Crystal & Space group & Theory & Remark & Result \\
\hline
Ag$_{2}$CdSnS$_{4}$ & Pm, monoclinic & HSE06 + spin-orbit coupling & - & intrinsic S at T = 300 K along the principal axis with the smallest σ -650 μV K⁻¹; intrinsic S at T = 600 K along the principal axis with the smallest σ -325 μV K⁻¹; intrinsic S at T = 900 K along the principal axis with the smallest σ -210 μV K⁻¹ \\
AlTe & P63/mmc & r²SCAN + spin-orbit coupling & The undoped crystal's own electrons and holes change the coefficient by 10 μV/K or more up to 10¹⁸ per cm³ at 900 K, and the second set's often at heavier doping and lower temperature too. Those values hang on the gap, and on giving electrons and holes the same relaxation time. r2SCAN usually makes a gap too narrow. HSE06 gives these bands a gap of 1.38 eV & intrinsic Seebeck coefficient at 600 K -28 μV K⁻¹; intrinsic Seebeck coefficient at 900 K -41 μV K⁻¹ \\
VFe4AlSi2 & R-3m & HSE06 + spin-orbit coupling & - & intrinsic Seebeck coefficient at 900 K 564 μV K⁻¹ \\
Ba$_{2}$SrBN$_{3}$ & P4/mmm, tetragonal & HSE06 + spin-orbit coupling & - & intrinsic Seebeck coefficient at 900 K -318 μV K⁻¹ \\
HgGeSe & C2/m, monoclinic & r²SCAN + spin-orbit coupling & The undoped crystal's own electrons and holes change the coefficient by 10 μV/K or more up to 10²⁰ per cm³ at 300 K, up to 10²⁰ at 600 K and up to 10²⁰ at 900 K, and the second set's often at heavier doping and lower temperature too. Those values, of which some even have their sign reversed, hang on the overlap, and on giving electrons and holes the same relaxation time. r2SCAN can close a real gap. HSE06 gives these bands no gap & intrinsic thermopower along the second most conductive direction at 600 K 3 μV K⁻¹; intrinsic thermopower along the second most conductive direction at 900 K 8 μV K⁻¹ \\
MgOs3B4 & Cmcm & HSE06 + spin-orbit coupling & - & Seebeck coefficient along a at zero doping and T = 300 K -2 μV K⁻¹; Seebeck coefficient along a at zero doping and T = 600 K -4 μV K⁻¹; Seebeck coefficient along a at zero doping and T = 900 K -5 μV K⁻¹; Seebeck coefficient S$_{b}$ of the undoped material at 300 K 6 μV K⁻¹; intrinsic Seebeck coefficient along the c axis at 300 K 1 μV K⁻¹ \\
hexagonal-diamond germanium & - & HSE06 + spin-orbit coupling & - & Seebeck coefficient along a at zero doping and T = 300 K -229 μV K⁻¹; Seebeck coefficient along a at zero doping and T = 600 K -214 μV K⁻¹; Seebeck coefficient along a at zero doping and T = 900 K -191 μV K⁻¹; intrinsic Seebeck coefficient along the c axis at 300 K 228 μV K⁻¹ \\
TlTbTe2 & R-3m & HSE & - & Seebeck coefficient along a at zero doping and T = 900 K -16 μV K⁻¹ \\
Sn$_{2}$Sb$_{2}$Te$_{5}$ & P$\bar{3}$m1, trigonal & r²SCAN + spin-orbit coupling & The undoped crystal's own electrons and holes change the coefficient by 10 μV/K or more up to 10¹⁹ per cm³ at 300 K, up to 10²⁰ at 600 K and up to 10²⁰ at 900 K, and the second set's often at heavier doping and lower temperature too. Those values hang on the overlap, and on giving electrons and holes the same relaxation time. r2SCAN can close a real gap & intrinsic Seebeck coefficient along the c axis at 300 K 70 μV K⁻¹; intrinsic Seebeck coefficient along the c axis at 600 K 93 μV K⁻¹; intrinsic Seebeck coefficient along the c axis at 900 K 91 μV K⁻¹ \\
Ba$_{2}$InGaS$_{5}$ & Cmc2$_{1}$, orthorhombic & r²SCAN + spin-orbit coupling & - & intrinsic Seebeck coefficient at 900 K -836 μV K⁻¹ \\
BiTeSe$_{3}$ & P2$_{1}$/m, monoclinic & r²SCAN + spin-orbit coupling & The undoped crystal's own electrons and holes change the coefficient by 10 μV/K or more up to 10²¹ per cm³ at 300 K, up to 10²¹ at 600 K and up to 10²¹ at 900 K, and the second set's often at heavier doping and lower temperature too. Those values, of which some even have their sign reversed, hang on the overlap, and on giving electrons and holes the same relaxation time. r2SCAN can close a real gap. HSE06 gives these bands no gap & intrinsic S at T = 300 K along the principal axis with the smallest σ -8 μV K⁻¹ \\
CuPS$_{3}$ & P4$_{2}$/mnm, tetragonal & r²SCAN + spin-orbit coupling & The undoped crystal's own electrons and holes change the coefficient by 10 μV/K or more up to 10¹⁸ per cm³ at 900 K, and the second set's often at heavier doping and lower temperature too. Those values hang on the gap, and on giving electrons and holes the same relaxation time. r2SCAN usually makes a gap too narrow & intrinsic Seebeck coefficient at 600 K 269 μV K⁻¹ \\
Cd$_{4}$ZnTe$_{5}$ & R3m, rhombohedral & HSE06 + spin-orbit coupling & - & intrinsic Seebeck coefficient at 600 K -731 μV K⁻¹ \\
Ba2Sb2O2Se3 & C2/m & r²SCAN + spin-orbit coupling & The undoped crystal's own electrons and holes change the coefficient by 10 μV/K or more up to 10¹⁸ per cm³ at 900 K, and the second set's often at heavier doping and lower temperature too. Those values hang on the gap, and on giving electrons and holes the same relaxation time. r2SCAN usually makes a gap too narrow. HSE06 gives these bands a gap of 1.39 eV & intrinsic Seebeck coefficient at 900 K -17 μV K⁻¹ \\
LaNb$_{7}$O$_{12}$ & P2$_{1}$/c, monoclinic & r²SCAN + spin-orbit coupling & The undoped crystal's own electrons and holes change the coefficient by 10 μV/K or more up to 10¹⁹ per cm³ at 600 K and up to 10²⁰ at 900 K, and the second set's often at heavier doping and lower temperature too. Those values hang on the gap, and on giving electrons and holes the same relaxation time. r2SCAN usually makes a gap too narrow & Seebeck coefficient along the most conductive principal axis at 300 K without doping 22 μV K⁻¹; Seebeck coefficient along the most conductive principal axis at 600 K without doping 84 μV K⁻¹; Seebeck coefficient along the most conductive principal axis at 900 K without doping 64 μV K⁻¹; intrinsic thermopower along the second most conductive direction at 600 K 53 μV K⁻¹; intrinsic thermopower along the second most conductive direction at 900 K 16 μV K⁻¹ \\
ScAl$_{3}$C$_{3}$ & P6$_{3}$/mmc, hexagonal & HSE06 + spin-orbit coupling & - & Seebeck coefficient along a at zero doping and T = 600 K -510 μV K⁻¹; Seebeck coefficient along a at zero doping and T = 900 K -384 μV K⁻¹; intrinsic Seebeck coefficient along the c axis at 600 K 489 μV K⁻¹; intrinsic Seebeck coefficient along the c axis at 900 K 357 μV K⁻¹ \\
Cd$_{4}$OS$_{3}$ & Pmn2$_{1}$, orthorhombic & HSE06 + spin-orbit coupling & - & intrinsic Seebeck coefficient at 900 K -796 μV K⁻¹ \\
SnSe$_{3}$ & P2$_{1}$/m, monoclinic & r²SCAN + spin-orbit coupling & The undoped crystal's own electrons and holes change the coefficient by 10 μV/K or more up to 10²⁰ per cm³ at 300 K, up to 10²⁰ at 600 K and up to 10²¹ at 900 K, and the second set's often at heavier doping and lower temperature too. Those values hang on the overlap, and on giving electrons and holes the same relaxation time. r2SCAN can close a real gap. HSE06 gives these bands no gap & Seebeck coefficient along the most conductive principal axis at 600 K without doping -9 μV K⁻¹ \\
Ti2FePtSb2 & I-42d & HSE06 + spin-orbit coupling & - & Seebeck coefficient along a at zero doping and T = 900 K 254 μV K⁻¹; intrinsic Seebeck coefficient along the c axis at 900 K 222 μV K⁻¹ \\
Sn$_{4}$GeTe$_{4}$Se & R3m, rhombohedral & r²SCAN + spin-orbit coupling & The undoped crystal's own electrons and holes change the coefficient by 10 μV/K or more up to 10¹⁸ per cm³ at 300 K, up to 10¹⁹ at 600 K and up to 10²⁰ at 900 K, and the second set's often at heavier doping and lower temperature too. Those values, of which some even have their sign reversed, hang on the gap, and on giving electrons and holes the same relaxation time. r2SCAN usually makes a gap too narrow. HSE06 gives these bands a gap of 0.17 eV & Seebeck coefficient along a at zero doping and T = 600 K 3 μV K⁻¹; Seebeck coefficient along a at zero doping and T = 900 K 10 μV K⁻¹; intrinsic Seebeck coefficient along the c axis at 300 K -282 μV K⁻¹; intrinsic Seebeck coefficient along the c axis at 600 K -210 μV K⁻¹; intrinsic Seebeck coefficient along the c axis at 900 K -110 μV K⁻¹ \\
W3MoTe6Se2 & P3m1 & r²SCAN + spin-orbit coupling & The undoped crystal's own electrons and holes change the coefficient by 10 μV/K or more up to 10¹⁹ per cm³ at 300 K, up to 10¹⁹ at 600 K and up to 10²⁰ at 900 K, and the second set's often at heavier doping and lower temperature too. Those values, of which some even have their sign reversed, hang on the gap, and on giving electrons and holes the same relaxation time. r2SCAN usually makes a gap too narrow. HSE06 gives these bands a gap of 0.30 eV & intrinsic Seebeck coefficient along the c axis at 300 K 351 μV K⁻¹ \\
CdZn$_{4}$Se$_{5}$ & R3m, rhombohedral & r²SCAN + spin-orbit coupling & - & intrinsic Seebeck coefficient at 600 K -843 μV K⁻¹ \\
Na$_{2}$CuP & Cmcm, orthorhombic & HSE06 + spin-orbit coupling & - & Seebeck coefficient along a at zero doping and T = 600 K 127 μV K⁻¹; Seebeck coefficient along a at zero doping and T = 900 K -52 μV K⁻¹; Seebeck coefficient S$_{b}$ of the undoped material at 600 K -426 μV K⁻¹; Seebeck coefficient S$_{b}$ of the undoped material at 900 K -385 μV K⁻¹; intrinsic Seebeck coefficient along the c axis at 600 K -780 μV K⁻¹; intrinsic Seebeck coefficient along the c axis at 900 K -528 μV K⁻¹ \\
Ca$_{4}$BiSbS & I4mm, tetragonal & HSE06 + spin-orbit coupling & - & Seebeck coefficient along a at zero doping and T = 600 K -227 μV K⁻¹; Seebeck coefficient along a at zero doping and T = 900 K -146 μV K⁻¹; intrinsic Seebeck coefficient along the c axis at 600 K 584 μV K⁻¹; intrinsic Seebeck coefficient along the c axis at 900 K 412 μV K⁻¹ \\